Relaxed structures from a DFT study of CH3C(CH3)NCCH3 adsorbed on Al/Cu-terminated θ-CuAl2(101)

They can include metastable forms and reference structures, such as a clean host or a free molecule. Learned potentials proposed many of the starting structures, and made any amorphous part.

A slab (Al48C5Cu24H9N), relaxed in rev-vdW-DF2 with the first 30 atoms held:
87
Lattice="12.0884 0 0 -3.0221 11.6434 0 0 0 25" pbc="T T F"
Al 3.979 2.763 6
Al 10.023 2.763 6
Al 0.957 6.644 6
Al 7.001 6.644 6
Al -2.065 10.525 6
Al 3.979 10.525 6
Cu 0 1.254 6.348
Cu 6.044 1.254 6.348
Cu 3.022 5.135 6.348
Cu 9.066 5.135 6.348
Cu 0 9.016 6.348
Cu 6.044 9.016 6.348
Al 0.957 3.626 6.696
Al 7.001 3.626 6.696
Al 3.979 7.507 6.696
Al 10.023 7.507 6.696
Al 0.957 11.388 6.696
Al 7.001 11.388 6.696
Al 2.065 1.235 7.896
Al 8.11 1.235 7.896
Al -0.957 5.116 7.896
Al 5.088 5.116 7.896
Al 2.065 8.997 7.896
Al 8.11 8.997 7.896
Cu 3.022 3.607 8.244
Cu 9.066 3.607 8.244
Cu 0 7.488 8.244
Cu 6.044 7.488 8.244
Cu 3.022 11.369 8.244
Cu 9.066 11.369 8.244
Al 5.101 2.091 8.627
Al 11.085 2.079 8.585
Al 2.037 5.961 8.572
Al 8.087 5.96 8.592
Al -0.974 9.847 8.585
Al 5.055 9.841 8.571
Al 0.958 3.555 9.746
Al 3.977 7.46 9.718
Al 10.033 7.452 9.733
Al 7.01 11.31 9.71
Al 7.029 3.62 9.812
Al 0.961 11.333 9.757
Cu -0.013 5.91 10.118
Cu 2.989 9.797 10.14
Cu 9.047 9.786 10.136
Cu 3.005 2.043 10.15
Cu 9.026 2.063 10.184
Cu 6.043 5.924 10.179
Al 0.977 0.469 10.493
Al 6.991 0.453 10.496
Al 3.986 4.366 10.51
Al 9.958 4.436 10.514
Al 0.933 8.265 10.495
Al 7.03 8.19 10.551
Al 11.097 1.975 11.564
Al 1.984 5.884 11.637
Al 5.035 9.701 11.621
Al 5.02 1.98 11.682
Al -1.014 9.761 11.663
Cu 9.08 0.354 11.943
Al 8.06 5.873 11.886
Cu 3.023 0.422 12.04
Cu -0.01 4.296 12.014
Cu 2.981 8.205 12.024
Cu 9.103 8.183 12.035
Cu 5.969 4.312 12.115
Al 1.629 2.497 12.337
Al 7.655 2.462 12.289
Al 4.595 6.438 12.253
Al -1.26 6.481 12.285
Al 7.704 10.247 12.321
Al 1.653 10.297 12.34
C 7.462 4.776 13.505
N 8.23 3.58 13.767
H 9.197 1.265 14.361
H 6.16 6.22 14.452
C 9.1 3.398 14.732
C 6.91 5.469 14.744
C 9.603 2.028 15.042
H 10.704 1.992 15.005
H 9.687 5.452 14.972
H 7.661 6.004 15.347
H 6.402 4.744 15.407
C 9.658 4.519 15.551
H 10.679 4.261 15.865
H 9.309 1.752 16.07
H 9.068 4.7 16.465

A slab (Al48C5Cu24H9N), relaxed in rev-vdW-DF2 with the first 30 atoms held:
87
Lattice="12.0884 0 0 -3.0221 11.6434 0 0 0 25" pbc="T T F"
Al 3.979 2.763 6
Al 10.023 2.763 6
Al 0.957 6.644 6
Al 7.001 6.644 6
Al -2.065 10.525 6
Al 3.979 10.525 6
Cu 0 1.254 6.348
Cu 6.044 1.254 6.348
Cu 3.022 5.135 6.348
Cu 9.066 5.135 6.348
Cu 0 9.016 6.348
Cu 6.044 9.016 6.348
Al 0.957 3.626 6.696
Al 7.001 3.626 6.696
Al 3.979 7.507 6.696
Al 10.023 7.507 6.696
Al 0.957 11.388 6.696
Al 7.001 11.388 6.696
Al 2.065 1.235 7.896
Al 8.11 1.235 7.896
Al -0.957 5.116 7.896
Al 5.088 5.116 7.896
Al 2.065 8.997 7.896
Al 8.11 8.997 7.896
Cu 3.022 3.607 8.244
Cu 9.066 3.607 8.244
Cu 0 7.488 8.244
Cu 6.044 7.488 8.244
Cu 3.022 11.369 8.244
Cu 9.066 11.369 8.244
Al 5.059 2.081 8.58
Al 11.116 2.073 8.596
Al 2.065 5.974 8.584
Al 8.089 5.958 8.595
Al -0.99 9.843 8.591
Al 5.063 9.843 8.615
Al 0.969 3.556 9.739
Al 6.996 3.554 9.747
Al 10.048 7.463 9.703
Al 0.965 11.336 9.732
Al 3.979 7.454 9.763
Al 6.994 11.334 9.764
Cu 3.004 2.031 10.139
Cu 9.054 2.053 10.13
Cu 0.019 5.906 10.097
Cu 5.992 5.907 10.117
Cu 2.983 9.806 10.156
Cu 9.039 9.808 10.199
Al 0.977 0.479 10.514
Al 7.021 0.507 10.505
Al 3.951 4.375 10.512
Al 10.047 4.389 10.53
Al 6.931 8.296 10.513
Al 0.878 8.309 10.552
Al 8.004 5.755 11.594
Al 5.051 1.991 11.655
Al 11.076 2.043 11.668
Al 2.024 5.902 11.689
Al 5.083 9.832 11.694
Al -1.043 9.805 11.821
Cu 8.943 7.973 11.881
Cu 3.055 0.446 12.03
Cu 9.077 0.473 12.04
Cu 0.038 4.317 12.019
Cu 6.006 4.294 12.033
Cu 3.045 8.211 12.033
Al -0.955 6.619 12.226
Al 1.716 2.575 12.324
Al 7.726 2.571 12.339
Al 4.703 6.427 12.329
Al 1.724 10.364 12.329
Al 8.178 10.943 12.347
N -2.052 9.099 13.384
C -1.931 7.758 13.606
C 9.087 10.064 14.027
H 7.391 8.674 14.25
H -1.375 11.497 14.364
C 7.92 9.461 14.814
H 10.095 6.027 14.873
C 9.735 7.066 14.884
C -2.228 11.053 14.898
H 7.185 10.257 15.016
H 8.651 7.035 15.052
H 0.134 0.229 15.223
H -1.89 7.572 15.747
H 8.229 9.053 15.791
H -1.841 10.55 15.804

A slab (Al48C5Cu24H9N), relaxed in rev-vdW-DF2 with the first 30 atoms held:
87
Lattice="12.0884 0 0 -3.0221 11.6434 0 0 0 25" pbc="T T F"
Al 3.979 2.763 6
Al 10.023 2.763 6
Al 0.957 6.644 6
Al 7.001 6.644 6
Al -2.065 10.525 6
Al 3.979 10.525 6
Cu 0 1.254 6.348
Cu 6.044 1.254 6.348
Cu 3.022 5.135 6.348
Cu 9.066 5.135 6.348
Cu 0 9.016 6.348
Cu 6.044 9.016 6.348
Al 0.957 3.626 6.696
Al 7.001 3.626 6.696
Al 3.979 7.507 6.696
Al 10.023 7.507 6.696
Al 0.957 11.388 6.696
Al 7.001 11.388 6.696
Al 2.065 1.235 7.896
Al 8.11 1.235 7.896
Al -0.957 5.116 7.896
Al 5.088 5.116 7.896
Al 2.065 8.997 7.896
Al 8.11 8.997 7.896
Cu 3.022 3.607 8.244
Cu 9.066 3.607 8.244
Cu 0 7.488 8.244
Cu 6.044 7.488 8.244
Cu 3.022 11.369 8.244
Cu 9.066 11.369 8.244
Al 5.068 2.083 8.582
Al 11.101 2.071 8.609
Al 2.05 5.96 8.585
Al 8.081 5.963 8.585
Al 5.05 9.843 8.591
Al -0.952 9.851 8.613
Al 0.949 3.583 9.727
Al 7.002 3.586 9.723
Al 3.99 7.435 9.735
Al 6.992 11.318 9.746
Al 10.03 7.434 9.753
Al 0.985 11.37 9.772
Cu 9.02 2.038 10.138
Cu 3.017 2.059 10.141
Cu -0.017 5.914 10.14
Cu 6.018 5.909 10.148
Cu 9.03 9.786 10.122
Cu 3.003 9.816 10.168
Al 0.826 0.571 10.457
Al 3.993 4.33 10.545
Al 10.031 4.384 10.497
Al 0.993 8.207 10.498
Al 6.993 8.241 10.504
Al 6.904 0.543 10.566
Al -1.041 9.673 11.6
Al 5.048 9.766 11.632
Al 11.081 2.069 11.719
Al 2.005 5.848 11.678
Al 8.057 5.862 11.656
Al 4.989 1.993 11.84
Cu 2.735 0.341 11.899
Cu 9.089 0.441 12.012
Cu 0.006 4.32 12.042
Cu 6.055 4.303 12.042
Cu 3.051 8.149 11.998
Cu 9.054 8.173 12.028
Al 7.79 2.635 12.287
Al 1.956 2.894 12.284
Al -1.368 6.403 12.347
Al 4.693 6.388 12.341
Al 1.688 10.286 12.269
Al 7.699 10.278 12.326
N 4.035 1.112 13.394
C 2.822 1.666 13.674
H 6.685 0.686 13.893
C 1.625 11.514 13.997
C 6.009 0.181 14.599
H -0.221 10.482 14.62
H 3.482 10.892 14.912
C 2.082 1.497 14.982
H 1.297 2.265 15.046
C 0.779 10.731 15.003
H 1.582 0.524 15.092
H 1.293 9.778 15.204
H 5.903 0.831 15.489
H 2.76 1.632 15.838
H 0.675 11.251 15.97

A slab (Al48C5Cu24H9N), relaxed in rev-vdW-DF2 with the first 30 atoms held:
87
Lattice="12.0884 0 0 -3.0221 11.6434 0 0 0 25" pbc="T T F"
Al 3.979 2.763 6
Al 10.023 2.763 6
Al 0.957 6.644 6
Al 7.001 6.644 6
Al -2.065 10.525 6
Al 3.979 10.525 6
Cu 0 1.254 6.348
Cu 6.044 1.254 6.348
Cu 3.022 5.135 6.348
Cu 9.066 5.135 6.348
Cu 0 9.016 6.348
Cu 6.044 9.016 6.348
Al 0.957 3.626 6.696
Al 7.001 3.626 6.696
Al 3.979 7.507 6.696
Al 10.023 7.507 6.696
Al 0.957 11.388 6.696
Al 7.001 11.388 6.696
Al 2.065 1.235 7.896
Al 8.11 1.235 7.896
Al -0.957 5.116 7.896
Al 5.088 5.116 7.896
Al 2.065 8.997 7.896
Al 8.11 8.997 7.896
Cu 3.022 3.607 8.244
Cu 9.066 3.607 8.244
Cu 0 7.488 8.244
Cu 6.044 7.488 8.244
Cu 3.022 11.369 8.244
Cu 9.066 11.369 8.244
Al 5.071 2.079 8.585
Al 11.119 2.095 8.574
Al 2.042 5.967 8.584
Al 8.11 5.974 8.588
Al -0.984 9.835 8.607
Al 5.076 9.834 8.625
Al 7.002 3.575 9.744
Al 0.967 11.328 9.747
Al 7.026 11.356 9.73
Al 0.975 3.562 9.753
Al 3.983 7.439 9.756
Al 10.037 7.467 9.818
Cu 3.01 2.04 10.134
Cu 9.032 2.045 10.123
Cu -0.009 5.923 10.14
Cu 6.033 5.931 10.141
Cu 2.99 9.794 10.149
Cu 9.064 9.803 10.191
Al 1.003 0.423 10.533
Al 6.989 0.497 10.491
Al 10.043 4.341 10.457
Al 3.982 4.379 10.498
Al 7.029 8.264 10.54
Al 0.833 8.304 10.598
Al 5.052 2.016 11.645
Al 11.091 1.975 11.575
Al 8.068 5.84 11.615
Al 2.019 5.889 11.623
Al 5.059 9.778 11.694
Al -1.056 9.811 11.947
Cu 9.054 0.439 11.983
Cu 3.095 0.456 12.033
Cu 0.041 4.264 12.017
Cu 6.055 4.314 12.027
Cu 3.036 8.194 12.026
Cu 9.048 8.14 12.144
Al 1.661 2.478 12.33
Al 7.703 2.527 12.323
Al -1.425 6.232 12.301
Al 4.675 6.399 12.336
Al 1.707 10.319 12.341
Al 7.8 10.443 12.316
C -2.207 9.42 13.581
N 8.984 10.526 13.841
H 10.089 0.5 14.486
H -1.273 7.716 14.524
C -1.692 8.692 14.813
C 9.075 11.392 14.826
H 11.276 1.731 15.013
C 10.965 0.678 15.123
H -0.883 11.356 15.075
H -0.893 9.216 15.362
H 9.575 8.493 15.525
C -1.788 11.538 15.673
H 1.272 0.917 16.072
H 10.657 0.55 16.177
H -1.776 10.848 16.533

A slab (Al48C5Cu24H9N), relaxed in rev-vdW-DF2 with the first 30 atoms held:
87
Lattice="12.0884 0 0 -3.0221 11.6434 0 0 0 25" pbc="T T F"
Al 3.979 2.763 6
Al 10.023 2.763 6
Al 0.957 6.644 6
Al 7.001 6.644 6
Al -2.065 10.525 6
Al 3.979 10.525 6
Cu 0 1.254 6.348
Cu 6.044 1.254 6.348
Cu 3.022 5.135 6.348
Cu 9.066 5.135 6.348
Cu 0 9.016 6.348
Cu 6.044 9.016 6.348
Al 0.957 3.626 6.696
Al 7.001 3.626 6.696
Al 3.979 7.507 6.696
Al 10.023 7.507 6.696
Al 0.957 11.388 6.696
Al 7.001 11.388 6.696
Al 2.065 1.235 7.896
Al 8.11 1.235 7.896
Al -0.957 5.116 7.896
Al 5.088 5.116 7.896
Al 2.065 8.997 7.896
Al 8.11 8.997 7.896
Cu 3.022 3.607 8.244
Cu 9.066 3.607 8.244
Cu 0 7.488 8.244
Cu 6.044 7.488 8.244
Cu 3.022 11.369 8.244
Cu 9.066 11.369 8.244
Al 5.056 2.074 8.591
Al 11.132 2.086 8.624
Al 2.062 5.976 8.59
Al 8.091 5.958 8.586
Al -0.974 9.836 8.574
Al 5.068 9.848 8.591
Al 0.995 3.595 9.748
Al 6.995 3.559 9.732
Al 10.028 7.445 9.752
Al 3.997 7.453 9.758
Al 0.945 11.326 9.766
Al 7.001 11.324 9.76
Cu 9.026 2.03 10.139
Cu -0.014 5.925 10.127
Cu 6.027 5.925 10.132
Cu 3.009 9.814 10.141
Cu 9.037 9.8 10.138
Cu 3.048 2.042 10.199
Al 0.96 0.48 10.48
Al 10.028 4.385 10.486
Al 1.005 8.224 10.476
Al 6.996 8.257 10.502
Al 6.847 0.553 10.603
Al 4.011 4.303 10.566
Al 8.086 5.897 11.633
Al -0.989 9.689 11.575
Al 5.032 9.771 11.628
Al 11.053 2.01 11.676
Al 2.017 5.855 11.654
Cu 3.001 0.329 12.034
Cu 9.056 0.426 12.026
Cu -0.021 4.337 12.012
Cu 6.121 4.35 12.009
Cu 3.054 8.168 12.028
Cu 9.076 8.196 12.032
Al 4.926 2.078 12.15
Al 1.618 2.571 12.273
Al 7.731 2.552 12.298
Al -1.346 6.429 12.34
Al 4.687 6.384 12.332
Al 1.673 10.235 12.333
Al 7.676 10.271 12.341
C 2.681 1.6 13.643
N 3.956 2.23 13.908
H 1.315 0.102 14.366
C 2.034 0.825 14.78
H 6.379 2.718 14.783
C 4.23 2.856 15.027
H 5.778 4.337 15.221
H 2.8 0.251 15.335
C 5.628 3.253 15.375
H 2.235 3.537 15.42
H 1.478 1.435 15.512
C 3.16 3.305 15.971
H 5.808 3.051 16.443
H 3.504 4.206 16.499
H 2.913 2.552 16.736
